Q: What does r²SCAN+rVV10 give for the etch step (*Si)SiF3 + Cl2(g) → *SiCl + SiClF3(g) (Cl2 breaking the last Si-Si back bond; once the site has reacted with 2 F2) on slab of Si(111) whose top-layer atoms are each capped with one F (cell area 1.15 nm²) (remark: an adsorbed atom starts beneath the surface; its k-points omit Γ, so the gap may be too wide; may include the relief of strain in an etched pit)?
A: The highest occupied energy level of the slab relative to vacuum after the reaction step and removal of any gaseous product is -6.87 eV and the E_LUMO − E_vac of the slab (after the step, any gaseous product desorbed) is -5.37 eV.

Task: estimate the r²SCAN+rVV10 result for the reaction N-H* + GeMe4 → N-GeMe3* + CH4 (first ligand exchange) on β-Si₃N₄(0001) slab with 6.0 NH₂ and 6.0 NH surface sites per nm² (cell area 1.50 nm²).
Answer: E_HOMO (slab, vs. vacuum, before reaction) -4.24 eV, vacuum-referenced LUMO level of the slab prior to the reaction -0.54 eV and change in the supercell dipole moment along the outward surface normal from the pre-reaction surface to the TS -0.44 e Å